RPBE gives diffusion of the Ta vacancy along the (0001) twin boundary in WC-type TaN (remark: not checked against measurements) a defect formation energy at the boundary minus that of the same defect in bulk TaN of -1.05 eV.